Simulation summary

Cl/Ge(100)-(2×1) with Cl-Ge-Ge-Cl dimers, etch step (*Ge)GeCl3 + HF(g) → *GeH + GeCl3F(g) (HF breaking the last Ge-Ge back bond; once the site has reacted with 2 Cl2), lateral cell size: 1.28 nm² by RPBE//r2SCAN+rVV10 (remark: not checked against measurements; includes the strain of a crowded layer) -> initial-state adsorption energy E_ad (negative for binding) 0.08 eV
Si(100)-(2×1), with one Cl on each dimer atom, etch step (*Si)2(*SiCl)SnCl + Cl(g) → Sn-Cl-Si, with the radical bridging the two atoms whose bond has parted (Cl• breaking the Sn-Si back bond, from the Sn side; Sn in place of the reacting Si atom), 1.18 nm² cell by r2SCAN+rVV10 (remark: not checked against measurements; without the halogen atom's spin-orbit coupling) -> binding energy of the reactant on the surface before reaction (negative if bound) -0.37 eV
SiO2(101) (α-cristobalite, 4.9 single silanols/nm²), reaction O-InEt2* + H2O → O-InEt(OH)* + C2H6 (co-reactant's ligand exchange; following O-H* + InEt3 → O-InEt2* + C2H6; the grafted In is bonded to one O and one OH of the surface), computational cell spanning 1.63 nm^2 by HSE06-D3(BJ)//r2SCAN+rVV10 (remark: not checked against measurements; includes a rearrangement of the surface) -> reactant E_ad (negative for exothermic adsorption) -0.76 eV
hydroxylated (0001) surface of α-Al2O3 with a bridging OH density of 15.3 nm⁻², reaction O-H* + MnCp2 → O-Mn(C5H5)* + CpH (first ligand exchange), 1.37 nm² simulation cell by RPBE//r2SCAN+rVV10 (remark: not checked against measurements) -> pre-reaction adsorption energy, negative when bound -0.50 eV, overall reaction energy, from separated reactants to separated products 0.89 eV, ΔE_rxn from the separated reactants to the separated products, at the most favourable site found -0.20 eV, reaction energy to the adsorbed product state, referenced to the separated reactants, before desorption 1.01 eV, desorption energy of the volatile product -0.12 eV